Calculated properties

An Al atom (bonded to 1 H at 1.61 Å and 4 O at 1.83 to 1.99 Å; bonded to the added H; 4.7 Å into the amorphous Al2O3 from the interface at the Ga face (0001) of GaN) at interstitial H (charge -1; 4.2 Å into the amorphous Al2O3 from the interface at the Ga face (0001) of GaN) in a stack of Al2O3 on (0001)-oriented GaN was studied in PBEsol ΔSCF on HSE06 geometries (remark: atoms' shifts narrowly missed their lab check; one small model of the interface; the glass has partly ordered; the frozen core made Al's shifts 12% off in test molecules), where its core-level shift (CLS) of Al 2p from its mean binding energy inside the pristine (defect-free) amorphous Al2O3 equals -0.98 eV, its initial-state contribution to the Al 2p core-level shift relative to the mean line position inside defect-free amorphous Al2O3 equals -0.80 eV and its core-hole relaxation contribution to the Al 2p chemical shift vs. the defect-free a-Al2O3 interior average equals -0.18 eV.
Au on Si's site next to Se on Si's site in diamond cubic Si (space group Fd-3m) (charge 0, spin 1/2, about Cs symmetry, nucleus: Si with 4 Si at 2.32 to 2.36 Å, 3.84 Å from the atom with the most spin, mean of 2 alike) was studied in r2SCAN on HSE06 geometries (remark: sensitive to the k-mesh; the isotropic part lacks core polarization), where its ²⁹Si a_iso equals -23.6 MHz and its anisotropic ²⁹Si hyperfine constant b (A∥ = a + 2b) equals -2.72 MHz.
a near-interface Ge dangling bond with three Ge back-bonds at GeO2/Ge(001) (1.5 Å into the Ge from interface 2, total charge 0, reaction: Ge• + HF → Ge-F + H) was studied in HSE06 (remark: one path at one site in one model; not checked against measurements), where its reaction energy at infinite separation of reactants and products equals 1.83 eV.
An O atom (bonded to 4 In; 3.90 Å from the defect) at interstitial H (charge -1; as a hydroxyl; nearest metals In at 2.5 Å, In at 2.6 Å, In at 2.7 Å, In at 2.8 Å and In at 2.9 Å) in In2O3 (amorphous) was studied in HSE06 on r2SCAN geometries (remark: such values missed their lab check; a learned potential made the glass; it may ionize in a larger cell; metals trap two of the electrons, and in HSE06 such forms are almost never as stable as charge +1; includes a lasting rearrangement of the glass), where its oxygen-17 quadrupolar coupling C_Q equals 2.97 MHz.
cluster of 4 Re atoms on Ag(111) (lowest flat-lying form) was studied in r2SCAN+rVV10, where its minimum intra-cluster Re-Re bond length equals 2.30 Å, its nearest-neighbour distance to surface Ag equals 2.74 Å, its Q_Bader of the cluster equals 0.36 e, its sum of the Hirshfeld spin moments of the cluster atoms equals 2.5 Bohr magnetons and its cluster–substrate binding energy excluding the relaxation of the detached cluster (positive = bound) equals 7.24 eV.
Within HISS, silicon replacing yttrium in cubic yttrium(III) oxide (space group Ia-3, cubic) (on the Y site with 6 O neighbours at a mean 2.28 Å, net spin 0 μB at charge +1 and 1 μB at charge 0) (remark: one charge is never the lowest (negative U); this method missed its lab check) is found to have an ε(+1/0) − E_v of 5.63 eV and an E_c − ε(+1/0) of 0.79 eV.
Within HSE06, Sc/P co-substituted Pca2₁ Hf0.5Zr0.5O2 (Sc on 9.38% of cation sites, P on 9.38% of cation sites) (stress-free, one quasi-random Hf13Zr13Sc3P3O64 cell) (remark: not checked against measurements) is found to have a calculated energy gap (counting any defect levels) of 5.45 eV.
An O atom (bonded to 2 In and 2 Ga; 3.28 Å from the defect) at interstitial H (charge +1; as a hydroxyl; nearest metals Ga at 2.2 Å, Ga at 2.5 Å, In at 2.6 Å, Ga at 2.8 Å and Ga at 3.0 Å) in amorphous In-Ga-O with In:Ga = 1:5 was studied in LAK on r2SCAN geometries (remark: such values missed their lab check; a learned potential made the glass), where its oxygen-17 quadrupolar coupling C_Q equals -2.37 MHz.
One impact of a neutral 25 eV Ar atom on Cl/Si0.5Ge0.5(100)-(2×1) at a coverage of 1 Cl per dimer atom (incident along the normal, aimed at a point 0.1 Å from the highest Si atom, on a line that passes 0.64 Å from Cl 1.9 Å above the top and 0.10 Å from Si at the top, slab at 0 K, at the moment of the greatest force on the projectile) was studied in r2SCAN (remark: not checked against measurements; one trajectory, not a mean), where its E_pot relative to the resting slab plus the isolated projectile equals 11.57 eV.
Within rev-vdW-DF2, AlI3* on Al/Rh-terminated RhAl(110) precovered with 11.9 F*/nm² (1.01 nm² cell) (remark: the surface itself rearranges; the layer rearranges into a lower form than its reference; an adsorbed state may be short-lived; it may split as it lands; the layer has a lower arrangement that the search missed; may include a further rebuilding of the surface) is found to have a d(I_ads–Rh_surf), shortest of 2.82 Å, a d(I_ads–Al_surf), shortest of 3.22 Å and a r_max(Al–I), adsorbate-internal bonds of 2.58 Å.
gaseous NbOCl (name: chlorooxoniobium) was studied in binary-encounter-Bethe (BEB) theory on G0W0 levels//ωB97X-D3(BJ) (remark: not checked against measurements), where its k_ion (Maxwellian electrons, k_BT = 2 eV) equals 5.4e-16 m³/s, its k_ion (Maxwellian electrons, k_BT = 3 eV) equals 3.5e-15 m³/s, its k_ion (Maxwellian electrons, k_BT = 5 eV) equals 1.9e-14 m³/s and its k_ion (Maxwellian electrons, k_BT = 10 eV) equals 8.5e-14 m³/s.
The helium interstitial in Al3Ni2 (space group P-3m1, trigonal) (most stable site, He next to 8 Al and 6 Ni, He taken from He gas) was studied in r2SCAN+rVV10 on rescaled r2SCAN geometries (remark: not checked against measurements), where its solution energy E_sol excluding zero-point energy equals 1.68 eV and its ZPE-corrected solution energy (ZPE from r2SCAN) equals 1.78 eV.
A copper–nitrogen defect pair (Cu_Zn–N_O) in zinc monoxide (charge +3, spin 1/2, about Cs symmetry, nucleus: Cu with 2 O at 1.81 Å and 1 N at 1.88 Å, part of the defect, 1.88 Å from the atom with the most spin) was studied in HSE06 (remark: may be spin-contaminated), where its Voronoi atomic spin population ρ equals -0.477 electrons, its s-projected spin magnetization within the atom's PAW sphere equals -0.008 electrons, its l = 1 component of the spin population in the atom's PAW sphere equals 0.004 electrons and its d-projected spin magnetization within the atom's PAW sphere equals -0.466 electrons.
A tin–hydrogen defect pair (Sn_Ga–H_i) in gallium mononitride (charge +1, spin 1/2, about Cs symmetry, nucleus: Sn with 3 N at 2.07 to 2.08 Å, part of the defect and with the most spin) was studied in HSE06 (remark: this charge is never the stable one; the isotropic part lacks core polarization), where its principal ¹¹⁹Sn hyperfine coupling constant of smallest magnitude equals -10665 MHz, its A(¹¹⁹Sn) principal value (middle in magnitude) equals -10676 MHz and its A(¹¹⁹Sn) principal value (largest in magnitude) equals -11570 MHz.
a TiO2/SiO2 superlattice (anatase structure, (001) orientation) (5 and 1 cation planes in turn, stress-free, space group I-4m2, the ideal anatase cell's axes a ≤ b) was studied in PBEsol on r2SCAN+rVV10 geometries (remark: this method missed its lab check; functionals give different space groups), where its ε_∞ along a equals 6.22, its optical dielectric constant along the b axis equals 6.22 and its ε_∞ (E ∥ c) equals 5.82.
a germanium vacancy close to the Ge(001)/SiO2 interface (4.9 Å into the Ge from interface 1, at a site bonded to 4 Ge) was studied in HSE06 (remark: one site in one model; not converged with the cell's size; this method missed its lab check), where its (0/-1) charge transition level above the Ge VBM equals 0.05 eV, its CTL (0/-1) depth below the Ge CBM equals 0.62 eV, its trap energy E_T − E_V for the 0/-1 transition, with respect to the a-SiO2 valence band equals 3.45 eV, its thermodynamic transition level (0/-1), energy below the conduction band minimum of amorphous SiO2 equals 4.03 eV, its (-1/-2) charge transition level above the Ge VBM equals 0.28 eV and its CTL (-1/-2) depth below the Ge CBM equals 0.39 eV.
Ir on Sb's site in stibnite Sb2S3 (space group Pnma) (on the 4c site with 5 S neighbours at a mean 2.70 Å) was studied in HSE06 (remark: this charge state isn't settled), where its nearest-neighbor Ir-S distance (charge state +1) equals 2.32 Å, its Ir displacement from the ideal lattice site, charge state +1 equals 0.40 Å, its nearest-neighbor Ir-S distance (charge state 0) equals 2.31 Å, its Ir displacement from the ideal lattice site, charge state 0 equals 0.36 Å, its nearest-neighbor Ir-S distance (charge state -2) equals 2.33 Å and its Ir displacement from the ideal lattice site, charge state -2 equals 0.38 Å.
Within r2SCAN+rVV10, an antiparallel bilayer of CdI2-type CaBr2 midway between AbC AcB and AbC BaC stacking (sites lettered from the bottom, anions in capitals) (remark: not checked against measurements) is found to have an energy difference relative to the AbC AcB stacking configuration of 15.03 meV per unit cell and a vertical distance between the nearest atomic planes of adjacent layers of 3.306 Å.
Within HSE06 (relaxed in HSE06) + transition-state theory with r2SCAN prefactors, H_i defect in amorphous In-Ga oxide, cation ratio In:Ga = 2:1 (mean over samples) (remark: a learned potential made the glass; the activation energy is too high, to judge by measurements) is found to have a common logarithm of the defect's diffusion coefficient in cm² s⁻¹, charge state +1, 100 °C of -18.4.
Within HSE06 on r2SCAN geometries, an O atom (bonded to 1 Ga and 2 Zn; to 1 Ga and 3 Zn without the defect; 2.11 Å from the defect) at an O vacancy (charge +2; the missing O was bonded to 1 Ga and 3 Zn; nearest metals Zn at 2.1 Å, Ga at 2.3 Å, Zn at 2.5 Å, Zn at 2.7 Å and Zn at 2.9 Å) in amorphous Ga-Zn-O with Ga:Zn = 1:2 (remark: such values missed their lab check; a learned potential made the glass; includes a lasting rearrangement of the glass; the sign means little, as η is near 1) is found to have an oxygen-17 quadrupolar coupling C_Q of -3.57 MHz.
An O atom (bonded to 1 Si at 1.63 Å and 2 Hf at 2.15 to 2.17 Å; 4.7 Å from the defect's centre; 0.2 Å into the amorphous SiO2 from the interface) at an O vacancy with added 2 F (charge 0; 0.8 Å into the amorphous HfO2 from the interface) in a stack of amorphous HfO2 on amorphous SiO2 was studied in PBEsol ΔSCF on HSE06 geometries (remark: atoms' shifts narrowly missed their lab check; one small model of the interface; includes a wider rearrangement of the stack), where its O 1s core-level shift relative to the same atom in the defect-free structure equals 0.81 eV, its initial-state term of ΔE_B(O 1s) relative to the same atom in the defect-free model equals 0.91 eV and its final-state component of the O 1s CLS vs. the same atom in the defect-free cell equals -0.10 eV.
Within LAK on r2SCAN geometries, an O atom (bonded to 1 In and 3 Zn; 2.76 Å from the defect) at an O vacancy holding two H (charge +2; as one H on metal and a hydroxyl; the missing O was bonded to 3 In and 1 Zn; nearest metals Zn at 1.7 Å, In at 2.0 Å, In at 2.6 Å, In at 3.0 Å and In at 3.6 Å) in amorphous In-Zn oxide (In:Zn = 1:3) (remark: such values missed their lab check; a learned potential made the glass) is found to have an oxygen-17 quadrupolar coupling C_Q of 2.85 MHz.
Within HSE06 ΔSCF on r2SCAN+rVV10 geometries, an N atom (in C9H17N2Zr; bonded to 2 C and Zr; accepting an H bond from N; one of 2 alike) of the adsorbed product of the step N-H* + ZrCp(NMe2)3 → N-Zr(C5H5)(NMe2)2* + HNMe2 on β-Si3N4(0001) termination carrying 6.0 NH2 + 6.0 NH per nm² (coverage 0.67 per nm²) (remark: not checked against measurements; the product may have lower forms) is found to have a N 1s core-level binding-energy shift relative to N bonded to 2 C and Zr in gaseous ZrCp(NMe2)3, averaged over 3 such atoms of -0.95 eV.
gaseous AsS (name: arsenic monosulfide) was studied in binary-encounter-Bethe (BEB) theory on G0W0 levels//ωB97X-D3(BJ) (remark: not checked against measurements), where its k_ion (Maxwellian electrons, k_BT = 2 eV) equals 5.5e-16 m³/s, its k_ion (Maxwellian electrons, k_BT = 3 eV) equals 3.4e-15 m³/s, its k_ion (Maxwellian electrons, k_BT = 5 eV) equals 1.8e-14 m³/s and its k_ion (Maxwellian electrons, k_BT = 10 eV) equals 7.5e-14 m³/s.
the reaction Mo((CH3)3CN)2Cl2* + B* → Mo((CH3)3CN)2Cl* + BCl* on Mo(110) precovered with 24.0 B per nm² (1.75 nm² cell) was studied in harmonic transition-state theory on optB88-vdW//rev-vdW-DF2 (remark: the same calculation in rev-vdW-DF2 missed its lab check on clean surfaces' barriers; an adsorbed state may be short-lived; the barrier may be far too high, as the path may not begin at the reactant's lowest pose; the search may have missed a lower arrangement of the layer; may be too fast, as any rise to the separated fragments isn't counted), where its common logarithm of the rate constant of the forward reaction in s⁻¹ per site, at 200 °C and unit coverages equals -14.7, its common logarithm of the rate constant of the forward reaction in s⁻¹ per site, at 300 °C and unit coverages equals -9.3 and its common logarithm of the rate constant of the forward reaction in s⁻¹ per site, at 400 °C and unit coverages equals -5.5.
gaseous MgCp(tBu) (name: (tert-butyl)(cyclopentadienyl)magnesium) was studied in PBE0-D3(BJ)//ωB97X-D3(BJ) (remark: not checked against measurements), where its IE_v equals 7.57 eV and its adiabatic IP equals 6.79 eV.
A Zn atom (with a share of the trapped electrons; neighbours O at 2.00, 2.07, 2.14 and 2.25 Å; nearest metal In at 2.65 Å; 2.74 Å from the defect) at interstitial H (charge -1; as a hydroxyl; nearest metals Ga at 2.4 Å, Ga at 2.6 Å, Ga at 2.6 Å, Zn at 2.7 Å and Zn at 2.8 Å) in amorphous phase of In-Ga-Zn-O with 1:1:4 cation stoichiometry was studied in LAK on r2SCAN geometries (remark: such values missed their lab check; a learned potential made the glass; it may ionize in a larger cell; metals trap two of the electrons, and in HSE06 such forms are almost never as stable as charge +1; includes a lasting rearrangement of the glass), where its ⁶⁷Zn quadrupole coupling constant (C_Q) equals -11.9 MHz and its quadrupolar asymmetry parameter η_Q equals 0.68.
a bilayer of H-MoSTe (S-Mo-Te from the bottom) in AbA BaB stacking (sites lettered from the bottom, anions in capitals) was studied in HSE06-D3(BJ) on r2SCAN+rVV10 geometries (remark: not checked against measurements; rough, as the gap is nearly or fully closed), where its dipole potential step (upper vacuum relative to lower vacuum) equals 2996.9 mV.
Within ωB97M-V//ωB97X-D3(BJ), the gas-phase dissociative ionization e⁻ + MgH(NEt2) → MgH + NEt2⁺ (rearranged) + 2 e⁻ (remark: not checked against measurements) is found to have a thermochemical threshold E_th(0 K) of 8.18 eV.
F_i defect in amorphous In-Zn oxide, cation ratio In:Zn = 5:1 (mean over 5 sites with 3 In around the defect's anion, Fermi level at the conduction band minimum, against ½F2) was studied in HSE06 (remark: a learned potential made the glass; not checked against measurements), where its formation energy in charge state -1 equals -2.87 eV.
A carbon–nitrogen defect pair (C_O–N_O) in o-hafnium dioxide (space group Pca21, orthorhombic) (charge +3, at a 3-fold site of O, C1 symmetry, local vibrational mode: the highest of 2, shared by the defect's C and N) was studied in RPBE at r2SCAN's lattice (remark: its lab check passed, but had no case like this; the structure may be metastable in r2SCAN), where its harmonic wavenumber equals 1528 cm⁻¹.
an O vacancy with added 2 H near the interface of amorphous SiO2 on monolayer MoS2 (1.8 Å into the amorphous SiO2 from interface 1) was studied in r2SCAN+rVV10 (remark: one site in one model; one charge is only metastable; the passivant doesn't stay bonded at the defect; includes a wider rearrangement of the stack; an unsure charge correction; the same calculation in HSE06 missed its lab check), where its energy separation from the monolayer MoS2 VBM up to the (+4/+2) transition level equals -0.48 eV and its energy separation from the monolayer MoS2 VBM up to the (+4/0) transition level equals -0.89 eV.